the aqueous cleavage of the Si-N bond of Si(NH2)2(OH)-N(SiH3)2 (a cluster model of silicon nitride) by OH⁻, 3 further explicit waters, etchant at 1 mol/L, associative path
functional: B3LYP-D4/C-PCM
remark: this method missed its lab check; ωB97M-V's Si-N barriers are far below those from measured etch rates
free energy difference at 25 °C between the two points that fix the ωB97M-V barrier (upper minus lower): 71.3 kJ/mol

aqueous-phase Si–Si bond scission by water (aided by HF) in the Si(SiH<sub>3</sub>)<sub>2</sub>(OH)-SiH<sub>3</sub> cluster model of Si, extra explicit waters: 3, etchant: 1 M, mechanism: associative
functional: B3LYP-D4/C-PCM
remark: this method missed its lab check
free energy difference at 25 °C between the two points that fix the ωB97M-V barrier (upper minus lower): 133.7 kJ/mol

Si nitride Si-N bond cleavage by HF + H<sub>3</sub>O⁺ (Si(NH<sub>2</sub>)F<sub>2</sub>-N(SiH<sub>3</sub>)<sub>2</sub> cluster, water as solvent), associative route in 1 M pre-associated etchant with 3 extra explicit solvent waters
functional: B3LYP-D4/C-PCM
remark: this method missed its lab check; probably overstates the barrier, as another protonated group would leave first; ωB97M-V's Si-N barriers are far below those from measured etch rates
free energy difference at 25 °C between the two points that fix the ωB97M-V barrier (upper minus lower): 31.8 kJ/mol

aqueous oxidation of the Si-H bond of Si(AsH2)(SiH3)(OH)-H (a cluster model of silicon with arsenic) by H2O2, 3 additional explicit water molecules, 1 M etchant, stepwise oxidation
functional: B3LYP-D4/C-PCM
remark: this method missed its lab check
free energy difference at 25 °C between the two points that fix the ωB97M-V barrier (upper minus lower): 112.0 kJ/mol

the aqueous cleavage of the B-N bond of B(OH)2-NHB(NH2)2 (a cluster model of boron nitride) by OH⁻, 3 further explicit waters, etchant at 1 mol/L, associative path
functional: B3LYP-D4/C-PCM
remark: this method missed its lab check
free energy difference at 25 °C between the two points that fix the ωB97M-V barrier (upper minus lower): 66.8 kJ/mol

the aqueous oxidation of the Si-Si bond of SiH(GeH3)2-SiH3 (a cluster model of SiGe) by peracetic acid, 3 further explicit waters, etchant at 1 mol/L, one-step oxidation
functional: B3LYP-D4/C-PCM
remark: this method missed its lab check
free energy difference at 25 °C between the two points that fix the ωB97M-V barrier (upper minus lower): 109.0 kJ/mol

aqueous reaction of H<sub>3</sub>PO<sub>4</sub> with Si(OH)<sub>3</sub>–NH<sub>2</sub> (a molecular model of silicon nitride) to cleave the Si–N linkage, extra explicit waters: 2, etchant: 1 M, mechanism: associative
functional: B3LYP-D4/C-PCM
remark: this method missed its lab check; ωB97M-V's Si-N barriers are far below those from measured etch rates
free energy difference at 25 °C between the two points that fix the ωB97M-V barrier (upper minus lower): 18.5 kJ/mol

hydrolysis of the Si–Ge bond in the SiGe cluster model SiH<sub>3</sub>-GeH<sub>3</sub> by H2O in aqueous solution, adduct-free direct route in pure H₂O, 3 explicit waters in addition to the reactants
functional: B3LYP-D4/C-PCM
remark: this method missed its lab check; ωB97M-V's barriers for Ge and SiGe are far above those from measured etch rates
free energy difference at 25 °C between the two points that fix the ωB97M-V barrier (upper minus lower): 117.5 kJ/mol

the aqueous oxidation of the Si-Si bond of Si(OH)-Si at a corner of a ten-atom cage cut from silicon and capped with H, as on a (111) face (a cluster model of silicon) by H2O2, 3 further explicit waters, etchant at 1 mol/L, multistep oxidation
functional: B3LYP-D4/C-PCM
remark: this method missed its lab check
free energy difference at 25 °C between the two points that fix the ωB97M-V barrier (upper minus lower): 92.5 kJ/mol

HF<sub>2</sub>⁻-mediated Si–N bond breaking in the Si(NHSiH<sub>3</sub>)<sub>2</sub>(OH)-NHSiH<sub>3</sub> cluster model of silicon nitride in water, extra explicit waters: 3, etchant: 1 M, mechanism: associative
functional: B3LYP-D4/C-PCM
remark: this method missed its lab check; ωB97M-V's Si-N barriers are far below those from measured etch rates
free energy difference at 25 °C between the two points that fix the ωB97M-V barrier (upper minus lower): 68.5 kJ/mol

H<sub>3</sub>PO<sub>4</sub>-promoted Si–N hydrolysis of the silicon nitride model cluster Si(NHSiH<sub>3</sub>)(NH<sub>2</sub>)<sub>2</sub>-NHSiH<sub>3</sub> in water, extra explicit waters: 3, etchant: 1 M, mechanism: associative
functional: B3LYP-D4/C-PCM
remark: this method missed its lab check; probably overstates the barrier, as another protonated group would leave first; ωB97M-V's Si-N barriers are far below those from measured etch rates
free energy difference at 25 °C between the two points that fix the ωB97M-V barrier (upper minus lower): 24.7 kJ/mol

the aqueous cleavage of the Si-N bond of Si(NHSiH3)3-NH2 (a cluster model of silicon nitride) by HO2⁻ (keeping its O-O bond), 3 further explicit waters, etchant at 1 mol/L, associative path
functional: B3LYP-D4/C-PCM
remark: this method missed its lab check; ωB97M-V's Si-N barriers are far below those from measured etch rates
free energy difference at 25 °C between the two points that fix the ωB97M-V barrier (upper minus lower): 60.6 kJ/mol

Sc-O hydrolysis step in acidic wet etching of Sc<sub>2</sub>O<sub>3</sub> (modeled by the Sc(OH)F(H<sub>2</sub>O)-OSc(OH)<sub>2</sub>(H<sub>2</sub>O) cluster) with aqueous H<sub>3</sub>O⁺, 3 extra explicit H2O, [etchant] = 1 M, hydrolysis pathway
functional: B3LYP-D4/C-PCM
remark: this method missed its lab check; the metal has fewer neighbors than in many solids, so may react far more easily than its film; the metal may hold too few waters; ωB97M-V's barriers on metals are below measured ones; forms with a further bridge, which can be much lower, were left out
free energy difference at 25 °C between the two points that fix the ωB97M-V barrier (upper minus lower): 51.3 kJ/mol

aqueous reaction of HF with Si(NH<sub>2</sub>)<sub>3</sub>–NHSiF<sub>3</sub> (a molecular model of silicon nitride) to cleave the Si–N linkage, extra explicit waters: 3, etchant: 1 M, mechanism: associative
functional: B3LYP-D4/C-PCM
remark: this method missed its lab check; probably overstates the barrier, as another protonated group would leave first; ωB97M-V's Si-N barriers are far below those from measured etch rates
free energy difference at 25 °C between the two points that fix the ωB97M-V barrier (upper minus lower): 89.1 kJ/mol

aqueous cleavage of the Si-Cl bond of Si(OSiH3)2(OH)-Cl (a cluster model of SiO2 with leftover Cl) by F⁻, extra explicit waters: 3, etchant: 1 M, mechanism: associative
functional: B3LYP-D4/C-PCM
remark: this method missed its lab check
free energy difference at 25 °C between the two points that fix the ωB97M-V barrier (upper minus lower): 46.1 kJ/mol

aqueous oxidation of the Si-Si bond of Si(AsH2)(SiH3)(OH)-SiH3 (a cluster model of silicon with arsenic) by H2O2, 3 additional explicit water molecules, 1 M etchant, stepwise oxidation
functional: B3LYP-D4/C-PCM
remark: this method missed its lab check
free energy difference at 25 °C between the two points that fix the ωB97M-V barrier (upper minus lower): 104.0 kJ/mol

aqueous cleavage of the Si-N bond of SiF2-NH in the ring SiF2NH(SiH2NH)2 (a cluster model of silicon nitride) by water, associative reaction in pure water with 3 more waters included explicitly
functional: B3LYP-D4/C-PCM
remark: this method missed its lab check; ωB97M-V's Si-N barriers are far below those from measured etch rates
free energy difference at 25 °C between the two points that fix the ωB97M-V barrier (upper minus lower): 64.9 kJ/mol

the aqueous cleavage of the Ta-O bond of TaO(OH)2-OTaO(OH)2 (a cluster model of Ta2O5) by NH3, 3 further explicit waters, etchant at 1 mol/L, a path on which the metal first binds the new group
functional: B3LYP-D4/C-PCM
remark: this method missed its lab check; the metal has fewer neighbors than in many solids, so may react far more easily than its film; the metal may hold too few waters; ωB97M-V's barriers on metals are below measured ones; forms with a further bridge, which can be much lower, were left out
free energy difference at 25 °C between the two points that fix the ωB97M-V barrier (upper minus lower): 61.8 kJ/mol

H<sub>3</sub>PO<sub>4</sub>-promoted aqueous-phase hydrolysis of the Si-N linkage in the Si(NH<sub>2</sub>)<sub>3</sub>-NHCH<sub>3</sub> cluster representing SiCN, extra explicit waters: 3, etchant: 1 M, mechanism: associative
functional: B3LYP-D4/C-PCM
remark: this method missed its lab check; probably overstates the barrier, as another protonated group would leave first; another path, with a much lower barrier, may be taken instead; ωB97M-V's Si-N barriers are far below those from measured etch rates
free energy difference at 25 °C between the two points that fix the ωB97M-V barrier (upper minus lower): 32.7 kJ/mol

aq. HO<sub>2</sub>⁻ oxidation of GeH<sub>2</sub>(OH)-SnH<sub>3</sub> (Ge-Sn bond, cluster model for GeSn), +3 explicit H2O, 1 M etchant, 1-step oxidation
functional: B3LYP-D4/C-PCM
remark: this method missed its lab check
free energy difference at 25 °C between the two points that fix the ωB97M-V barrier (upper minus lower): 59.7 kJ/mol

aqueous cleavage of the Si-O bond of Si(OH)-O at a corner of the cage Si4O6, whose other corners bear H (a cluster model of SiO2) by water, associative reaction in pure water with 3 more waters included explicitly
functional: B3LYP-D4/C-PCM
remark: this method missed its lab check
free energy difference at 25 °C between the two points that fix the ωB97M-V barrier (upper minus lower): 49.2 kJ/mol

P–O bond cleavage in PO(OH)<sub>2</sub>-OSi(OH)<sub>3</sub> (phosphosilicate glass model cluster) via acidic hydrolysis with aqueous H<sub>3</sub>O⁺, extra explicit waters: 3, etchant: 1 M, mechanism: associative
functional: B3LYP-D4/C-PCM
remark: this method missed its lab check; probably too high, as the hydronium must stay beside the bond
free energy difference at 25 °C between the two points that fix the ωB97M-V barrier (upper minus lower): 126.4 kJ/mol

the aqueous cleavage of the Si-O bond of Si(OSiH3)3-OH (a cluster model of SiO2) by H2O2 (keeping its O-O bond), 3 further explicit waters, etchant at 1 mol/L, associative path
functional: B3LYP-D4/C-PCM
remark: this method missed its lab check
free energy difference at 25 °C between the two points that fix the ωB97M-V barrier (upper minus lower): 90.1 kJ/mol

oxidation of the Ge–Ge bond in the germanium cluster model GeF<sub>3</sub>–GeH<sub>3</sub> by HO<sub>2</sub>⁻ in aqueous solution, 3 additional explicit water molecules, 1 M etchant, stepwise oxidation
functional: B3LYP-D4/C-PCM
remark: this method missed its lab check; ωB97M-V's barriers for Ge and SiGe are far above those from measured etch rates
free energy difference at 25 °C between the two points that fix the ωB97M-V barrier (upper minus lower): 64.7 kJ/mol